Calculations on CoInSn2 (P-6m2) with LDA (remark: doubtful) yield a D(E) averaged from about 0.2 eV below to about 0.2 eV above EF of 0.723 states/eV per atom.
Calculations on monoclinic TiGeSi (C2/c) (+0.5% [100] uniaxial strain) with GGA-PBE yield a D(E) averaged from about 0.2 eV below to about 0.2 eV above EF of 0.368 states/eV per atom, a strain energy per atom of 0.233 meV per atom and a longitudinal stress in uniaxial tension (+) or compression (−) of 1.172 GPa.